{"compound": "CsHSi2O5(010) surface", "space_group": "Pnma", "system": "terminated by half a layer of O over half a layer of H, half a layer of O, Si, CsO, Si, 2 O, H, 2 O and Si, from the bulk band edges", "method": "HSE06", "ionization potential [eV]": 7.62}
{"compound": "CuAlTeO6", "space_group": "P42nm", "system": "(100) surface, ending in 3 O over CuAlTe, pattern: 1 of 2 that end so, from the bulk band edges", "method": "HSE06", "ionization potential [eV]": 9.04}
{"compound": "Gd2Si2O7(10-1) surface", "space_group": "P2_1/c", "system": "terminated by O over O, O and O, from the bulk band edges", "method": "r2SCAN", "ionization potential [eV]": 7.67}
{"compound": "orthorhombic SrH2(101) surface", "system": "terminated by SrH over H, from the bulk band edges", "method": "r2SCAN", "ionization potential [eV]": 4.33}